First-principles data

compound	space group	theory	calculated bandgap [eV]	measured
triclinic Ba1 Ga2 Ge1 S6	P1	G0W0 with spin-orbit coupling	4.30	Ba1 Ga2 Ge1 S6 (trigonal, R3): band gap 3.26 eV